Computed values

the reaction Al(CH3)2ClF* → Al(CH3)2Cl* + F* on Al-terminated D023-ZrAl3(110) was studied in rev-vdW-DF2, where its Al-F distance in the transition state (breaking bond) equals 2.35 Å, its magnitude of the transition state's imaginary frequency (rigid slab) equals 89 cm-1, its net Bader charge on the adsorbate in the transition state equals -1.15 e and its zero-point correction to the forward barrier equals -0.03 eV.